{"formula": "F⁺ + Re + 2e⁻ channel in the electron ionization of gas-phase ReF", "xc": "PBE0-D3(BJ)//ωB97X-D3(BJ)", "remark": "not checked against measurements; includes a large, rough spin-orbit shift; a ground state's spin is unsure", "thermodynamic threshold (T = 0 K) [eV]": 21.90}
{"formula": "amorphous TiO2 with 4.1 OH per nm²", "case": "reaction O-H* + HfCp2Cl2 → O-Hf(C5H5)Cl2* + CpH (with further changes of bonds; HfCp2Cl2 = dichlorobis(cyclopentadienyl)hafnium), 1.46 nm² cell", "xc": "r²SCAN+rVV10", "remark": "not checked against measurements; one patch of a glass that a learned potential made", "reaction energy to the adsorbed products, relative to the separated reactants [eV]": -1.02}
{"formula": "In-Zn-O in the amorphous phase (In:Zn at. ratio 1:2)", "case": "O atom (bonded to 1 In and 3 Zn; 3.96 Å from the defect) at interstitial H (charge +1; as a hydroxyl; nearest metals Zn at 2.3 Å, Zn at 2.4 Å, In at 2.4 Å, Zn at 2.4 Å and In at 2.8 Å)", "xc": "DFT-r2SCAN", "remark": "such values missed their lab check; a learned potential made the glass", "oxygen-17 quadrupolar coupling C_Q [MHz]": -2.46, "electric-field-gradient (EFG) asymmetry η": 0.50}
{"formula": "OsAl", "sg": "Pm-3m, #221", "case": "H trapped at a vacancy of Al", "xc": "r²SCAN+rVV10 on rescaled r²SCAN geometries", "remark": "not checked against measurements; the lone vacancy reconstructs, with one Os atom moved from its own site to a site of Al", "log₁₀ c_v for 50% H trapping at 100 °C (c_v in vacancies per host atom)": -12.4, "log₁₀ c_v for 50% H trapping at 400 °C (c_v in vacancies per host atom)": -6.8, "log₁₀ c_v for 50% H trapping at 800 °C (c_v in vacancies per host atom)": -4.3}